## triclinic Ag$_{4}$TiIr$_{3}$(SO$_{4}$)$_{8}$ (P-1)
r2SCANh results
remark: the magnetic order is undecided
largest atomic moment: 0.73 μB
magnetisation: 0.02 T